Ga8Sn3Te17 (P4), light: sun, lifetime: 1, gap: HSE06, bands: semilocal / HSE06, with r2SCAN's spin-orbit correction / calculated absorber band gap in the cell 1.32 eV